Simulation summary

Formula	Space group	Method	Result
hexagonal PbMgS2	P63mc, #186	rVV10	elastic modulus C13 24.26 GPa; elastic modulus C33 86.00 GPa; elastic modulus C44 7.81 GPa; ν (Hill average) 0.362; longitudinal sound velocity vl (polycrystalline) 3.572 km s⁻¹; transverse elastic wave velocity in the polycrystal 1.661 km s⁻¹
hexagonal Na2K4PSb	P-6m2, #187	DFT (PBEsol)	elastic modulus C13 7.63 GPa; elastic modulus C33 30.38 GPa; elastic modulus C44 8.92 GPa; ν (Hill average) 0.246; longitudinal sound velocity vl (polycrystalline) 3.704 km s⁻¹; transverse elastic wave velocity in the polycrystal 2.150 km s⁻¹
Ba2AgP	R-3m	DFT (PBEsol)	elastic modulus C13 17.86 GPa; elastic modulus C33 31.07 GPa; elastic modulus C44 16.30 GPa; ν (Hill average) 0.280; longitudinal sound velocity vl (polycrystalline) 2.948 km s⁻¹; transverse elastic wave velocity in the polycrystal 1.629 km s⁻¹
CoNiAg4	P4/mmm	DFT (PBEsol)	elastic modulus C13 124.1 GPa; elastic modulus C33 168.8 GPa; elastic modulus C44 68.23 GPa; highest spin magnetic moment among all atomic sites 1.774 μ_B; ν (Hill average) 0.353; longitudinal sound velocity vl (polycrystalline) 4.446 km s⁻¹
rhombohedral AlGaSe3	R3c, #161	DFT (r2SCAN)	elastic modulus C13 43.12 GPa; elastic modulus C33 143.9 GPa; elastic modulus C44 24.70 GPa; ν (Hill average) 0.315; longitudinal sound velocity vl (polycrystalline) 4.857 km s⁻¹; transverse elastic wave velocity in the polycrystal 2.526 km s⁻¹
tetragonal SnZnCs2Te4	I-42m, #121	DFT (PBEsol)	elastic modulus C13 7.41 GPa; elastic modulus C33 49.66 GPa; elastic modulus C44 7.46 GPa; ν (Hill average) 0.282; longitudinal sound velocity vl (polycrystalline) 2.328 km s⁻¹; transverse elastic wave velocity in the polycrystal 1.282 km s⁻¹
tetragonal IrSc2	I4/mmm, #139	DFT (PBEsol)	elastic modulus C13 66.77 GPa; elastic modulus C33 115.3 GPa; elastic modulus C44 46.37 GPa; polarization-averaged intraband plasma energy 4.044 eV; in-plane Drude plasma frequency 3.216 eV; Drude plasma frequency for light polarized along c 5.328 eV
trigonal ZnCdMg4O6	P-3m1, #164	DFT (PBEsol)	elastic modulus C13 88.89 GPa; elastic modulus C33 315.9 GPa; elastic modulus C44 76.14 GPa; median optical transition energy 9.033 eV; ν (Hill average) 0.266; longitudinal sound velocity vl (polycrystalline) 7.378 km s⁻¹
tetragonal AlZr2Mg	P4/mmm, #123	DFT (PBEsol)	elastic modulus C13 51.03 GPa; elastic modulus C33 134.1 GPa; elastic modulus C44 64.64 GPa; ν (Hill average) 0.277; longitudinal sound velocity vl (polycrystalline) 5.413 km s⁻¹; transverse elastic wave velocity in the polycrystal 3.006 km s⁻¹
ScTlS2	R-3m	DFT (PBEsol)	elastic modulus C13 36.50 GPa; elastic modulus C33 110.9 GPa; elastic modulus C44 34.07 GPa; ν (Hill average) 0.258; longitudinal sound velocity vl (polycrystalline) 4.181 km s⁻¹; transverse elastic wave velocity in the polycrystal 2.387 km s⁻¹
rhombohedral NaClF6	R-3, #148	PBEsol+D3(BJ)	elastic modulus C13 19.27 GPa; elastic modulus C33 57.96 GPa; elastic modulus C44 12.95 GPa; ν (Hill average) 0.382; longitudinal sound velocity vl (polycrystalline) 3.196 km s⁻¹; transverse elastic wave velocity in the polycrystal 1.398 km s⁻¹
rhombohedral HgCaI2	R-3m, #166	DFT (PBEsol)	elastic modulus C13 3.99 GPa; elastic modulus C33 10.33 GPa; elastic modulus C44 3.68 GPa; ν (Hill average) 0.243; longitudinal sound velocity vl (polycrystalline) 1.706 km s⁻¹; transverse elastic wave velocity in the polycrystal 0.993 km s⁻¹
Na2Be2PAs	P-6m2	DFT (PBEsol)	elastic modulus C13 11.06 GPa; elastic modulus C33 58.37 GPa; elastic modulus C44 20.60 GPa; ν (Hill average) 0.198; longitudinal sound velocity vl (polycrystalline) 6.133 km s⁻¹; transverse elastic wave velocity in the polycrystal 3.762 km s⁻¹
trigonal VZrN	P3m1, #156	DFT (PBEsol)	elastic modulus C13 116.8 GPa; elastic modulus C33 374.4 GPa; elastic modulus C44 60.31 GPa; polarization-averaged intraband plasma energy 2.430 eV; Drude plasma frequency for light polarized along c 2.679 eV; (ρλ)_avg over directions 24.67 10⁻¹⁶ Ω m²
hexagonal Au5Mn	P-62m, #189	hybrid DFT (HSE06)	elastic modulus C13 96.12 GPa; elastic modulus C33 203.2 GPa; elastic modulus C44 21.43 GPa; highest spin magnetic moment among all atomic sites 4.616 μ_B; ν (Hill average) 0.396; longitudinal sound velocity vl (polycrystalline) 3.240 km s⁻¹
Be2LiGaSe4	I-42m	DFT (PBEsol)	elastic modulus C13 45.52 GPa; elastic modulus C33 96.35 GPa; elastic modulus C44 38.49 GPa; ν (Hill average) 0.277; longitudinal sound velocity vl (polycrystalline) 4.811 km s⁻¹; transverse elastic wave velocity in the polycrystal 2.673 km s⁻¹